V₅MoSi₂ [#115] by DFT (PBEsol) → electronic DOS in a window of about ±0.4 eV centered on the Fermi energy 1.076 states/eV per atom
LaScPd₆ [#123], neutral Pd vacancy defect (next to 8 Pd and 4 Sc), 32-atom supercell by optB86b-vdW → electronic DOS in a window of about ±0.4 eV centered on the Fermi energy 0.423 states/eV per atom
Ta2W2SSe7 [P3m1] by r2SCAN+D3(BJ) → electronic DOS in a window of about ±0.4 eV centered on the Fermi energy 0.347 states/eV per atom
TaMoSi2C4 [P3m1], Sc substituting for Mo, 1 in 4 by rev-vdW-DF2 → electronic DOS in a window of about ±0.4 eV centered on the Fermi energy 0.352 states/eV per atom
La₂Ir₂Cu [#12], Ba-on-La substitution, substituted fraction x = 1/12 by vdW-DF2 → electronic DOS in a window of about ±0.4 eV centered on the Fermi energy 0.579 states/eV per atom
Co₂AgCu [#8] by DFT (PBEsol) → electronic DOS in a window of about ±0.4 eV centered on the Fermi energy 0.697 states/eV per atom, spin polarisation of the electronic states near the Fermi level -54.17 %, largest atomic spin magnetic moment 1.697 μB
Cu4MnTe2Se2 [C2] by TM → electronic DOS in a window of about ±0.4 eV centered on the Fermi energy 0.474 states/eV per atom, spin polarisation of the electronic states near the Fermi level 37.41 %, largest atomic spin magnetic moment 3.645 μB
Ca₆As₃O₂ [#69], P-on-As substitution (8-fold site), substituted fraction x = 1/9 by DFT (PBEsol) → electronic DOS in a window of about ±0.4 eV centered on the Fermi energy 0.491 states/eV per atom
Ti₄AgC₃ [#194], B-on-C substitution (site 2 of 2), 16.7% B doping by MS-B86bl → electronic DOS in a window of about ±0.4 eV centered on the Fermi energy 0.506 states/eV per atom
Mg12RhIn3 [P4/mmm], neutral Mg vacancy (site 4 of 5), 32-atom cell by DFT (PBEsol) → electronic DOS in a window of about ±0.4 eV centered on the Fermi energy 0.440 states/eV per atom
MgTiZn [#129] by DFT (PBEsol) → electronic DOS in a window of about ±0.4 eV centered on the Fermi energy 0.745 states/eV per atom
YB2C2 [I4/mcm] by WC → electronic DOS in a window of about ±0.4 eV centered on the Fermi energy 0.176 states/eV per atom
Rh₂Pt [#164] by DFT (PBEsol) → electronic DOS in a window of about ±0.4 eV centered on the Fermi energy 1.500 states/eV per atom
orthorhombic copper germanium selenide [#44], Bi-on-Se substitution (next to 3 Cu and 1 Ge), substituted fraction x = 1/15 by HSE06 hybrid DFT → electronic DOS in a window of about ±0.4 eV centered on the Fermi energy 0.142 states/eV per atom
ZrTa₃C₄ [#47], neutral Ta vacancy defect (site 1 of 2), 32-atom supercell by r2SCAN+SOC (remark: doubtful) → electronic DOS in a window of about ±0.4 eV centered on the Fermi energy 0.243 states/eV per atom
Mo3IrPt2 [P2/m] by r2SCAN meta-GGA → electronic DOS in a window of about ±0.4 eV centered on the Fermi energy 0.554 states/eV per atom
B2 VRu [#221], Sb-on-Ru substitution, substituted fraction x = 1/16 by optB88-vdW → electronic DOS in a window of about ±0.4 eV centered on the Fermi energy 1.436 states/eV per atom
TiNb₂Ru₆Al₃ [#12], Ga-on-Al substitution (site 2 of 2), substituted fraction x = 1/6 by r2SCAN+rVV10+SOC → electronic DOS in a window of about ±0.4 eV centered on the Fermi energy 0.469 states/eV per atom
BaIn₄Sb₂ [#12] by r2SCAN meta-GGA → electronic DOS in a window of about ±0.4 eV centered on the Fermi energy 0.290 states/eV per atom
Sc4GeS2 [P21/m], Al substituting for Ge, 1 in 4 by DFT (PBEsol) → electronic DOS in a window of about ±0.4 eV centered on the Fermi energy 0.647 states/eV per atom
La₃SnO₃ [#12], Ga-on-Sn substitution, substituted fraction x = 1/4 by GAM (remark: doubtful: the average over energy may be far from the value at the Fermi level itself, and can even change the other way) → electronic DOS in a window of about ±0.4 eV centered on the Fermi energy 0.295 states/eV per atom
purple plague (AuAl₂) by DFT (PBEsol) → electronic DOS in a window of about ±0.4 eV centered on the Fermi energy 0.300 states/eV per atom
Cu₄BiP₁₀ [#160], neutral P vacancy defect (site 2 of 4), 30-atom supercell by DFT (PBEsol) → electronic DOS in a window of about ±0.4 eV centered on the Fermi energy 0.223 states/eV per atom
RuCu₂O₅ [#12] by vdW-DF-cx → electronic DOS in a window of about ±0.4 eV centered on the Fermi energy 0.554 states/eV per atom
Ta2Ni5 [C2/c], neutral Ta interstitial, 28-atom cell by HISS → electronic DOS in a window of about ±0.4 eV centered on the Fermi energy 0.405 states/eV per atom
ZnAl3 [C2/m], In substituting for Zn, 1 in 9 by DFT-LDA → electronic DOS in a window of about ±0.4 eV centered on the Fermi energy 0.371 states/eV per atom
Sc₃SnN₂ [#194] by r2SCAN-L → electronic DOS in a window of about ±0.4 eV centered on the Fermi energy 0.262 states/eV per atom
SrRhNiGa₂ [#119], Pt-on-Rh substitution, substituted fraction x = 1/5 by DFT (PBEsol) → electronic DOS in a window of about ±0.4 eV centered on the Fermi energy 0.445 states/eV per atom
Ti₂CrCN₂ [#71], neutral Cr-on-Ti antisite defect, 30-atom supercell by r2SCAN meta-GGA → electronic DOS in a window of about ±0.4 eV centered on the Fermi energy 0.228 states/eV per atom, spin polarisation of the electronic states near the Fermi level -27.72 %, total spin magnetic moment of the cell 14.28 μB, largest atomic spin magnetic moment 2.343 μB
Zr₆NO [#148], neutral N vacancy defect, 32-atom supercell by DFT (PBEsol) → electronic DOS in a window of about ±0.4 eV centered on the Fermi energy 0.711 states/eV per atom
Hf₂Zr₂O [#123] by HSEsol → electronic DOS in a window of about ±0.4 eV centered on the Fermi energy 0.548 states/eV per atom
Ti₄GaGeN₂ [#187], Zn-on-Ga substitution, substituted fraction x = 1/4 by HSE06 hybrid DFT → electronic DOS in a window of about ±0.4 eV centered on the Fermi energy 0.345 states/eV per atom